First-principles data

At the GGA-PBEsol level, YAlCO(11-20) surface (space group P6_3mc) (6.9 Å thick film) shows a surface energy γ of 1.72 J m-2.